{"compound": "AuGeSi", "space_group": "#25", "method": "DFT-r2SCAN", "calculated band gap with SOC [eV]": 0.00}
{"compound": "Ti6Sb2N", "space_group": "#164", "method": "DFT-r2SCAN", "calculated band gap with SOC [eV]": 0.00}
{"compound": "LaPd5InP2", "space_group": "P4/mmm", "method": "DFT-HSE06", "calculated band gap with SOC [eV]": 0.00}
{"compound": "YTa6Sn6", "space_group": "P6/mmm", "method": "DFT-r2SCAN", "calculated band gap with SOC [eV]": 0.00}
{"compound": "AuRhSe4", "space_group": "#12", "method": "DFT-HSE06", "calculated band gap with SOC [eV]": 0.00}
{"compound": "Sr2Pt4ZnSi3", "space_group": "#115", "method": "DFT-r2SCAN", "calculated band gap with SOC [eV]": 0.00}
{"compound": "Ti8PdSi2Bi4", "space_group": "#121", "method": "DFT-r2SCAN", "calculated band gap with SOC [eV]": 0.00}
{"compound": "barium phosphide", "space_group": "#122", "method": "DFT-HSE06", "calculated band gap with SOC [eV]": 0.64}
{"compound": "LuCdSn", "space_group": "#139", "method": "DFT-r2SCAN", "calculated band gap with SOC [eV]": 0.00}
{"compound": "BaAuBi", "space_group": "#194", "method": "r2SCAN+rVV10", "calculated band gap with SOC [eV]": 0.00}
{"compound": "Cm5PS4", "space_group": "#166", "method": "DFT-r2SCAN", "calculated band gap with SOC [eV]": 0.00}
{"compound": "Chevrel-phase lead molybdenum sulfide", "method": "DFT-r2SCAN", "calculated band gap with SOC [eV]": 0.00}
{"compound": "Cs3Cu2NpCl9", "space_group": "C2/m", "method": "r2SCAN+rVV10", "calculated band gap with SOC [eV]": 0.08}
{"compound": "Sr3Au4Sn4", "space_group": "#71", "method": "DFT-r2SCAN", "calculated band gap with SOC [eV]": 0.00}
{"compound": "ZrNi4Pt", "space_group": "F-43m", "method": "DFT-r2SCAN", "calculated band gap with SOC [eV]": 0.00}
{"compound": "Fe2Pt8Ag", "space_group": "#12", "method": "DFT-r2SCAN", "calculated band gap with SOC [eV]": 0.00}
{"compound": "Pt2CuB2", "space_group": "#139", "method": "DFT-r2SCAN", "calculated band gap with SOC [eV]": 0.00}
{"compound": "La2IrPd3Sn4", "space_group": "P-4m2", "method": "DFT-r2SCAN", "calculated band gap with SOC [eV]": 0.00}
{"compound": "Sr2RuTaO6", "space_group": "C2/m", "method": "DFT-r2SCAN", "calculated band gap with SOC [eV]": 0.00}
{"compound": "Ba2Pt4CuGe3", "space_group": "#115", "method": "DFT-r2SCAN", "calculated band gap with SOC [eV]": 0.00}
{"compound": "BiP2O6", "space_group": "#63", "method": "DFT-HSE06", "calculated band gap with SOC [eV]": 0.00}
{"compound": "Ag2Ni2SbO6", "space_group": "#12", "method": "r2SCAN+U", "calculated band gap with SOC [eV]": 0.00}
{"compound": "CaAu4Ge2", "space_group": "#12", "method": "DFT-r2SCAN", "calculated band gap with SOC [eV]": 0.00}
{"compound": "Ag5TeO6", "space_group": "#12", "method": "DFT-r2SCAN", "calculated band gap with SOC [eV]": 0.00}
{"compound": "Y3Pt7Cu2", "space_group": "#166", "method": "DFT-r2SCAN", "calculated band gap with SOC [eV]": 0.00}
{"compound": "NiRhIrPd", "space_group": "#99", "method": "DFT-r2SCAN", "calculated band gap with SOC [eV]": 0.00}
{"compound": "Li2SbSe3", "space_group": "#12", "method": "DFT-HSE06", "calculated band gap with SOC [eV]": 0.00}
{"compound": "Fe4Pd3Pt2", "space_group": "#12", "method": "DFT-r2SCAN", "calculated band gap with SOC [eV]": 0.00}
{"compound": "BaAuAl", "space_group": "#198", "method": "DFT-r2SCAN", "calculated band gap with SOC [eV]": 0.00}
{"compound": "BiSb5", "space_group": "Cc", "method": "DFT-HSE06", "calculated band gap with SOC [eV]": 0.00}
{"compound": "TlPtSe", "space_group": "C2/m", "method": "DFT-HSE06", "calculated band gap with SOC [eV]": 0.00}
{"compound": "Hg3OsF6", "space_group": "C2/m", "method": "r2SCAN+rVV10", "calculated band gap with SOC [eV]": 0.00}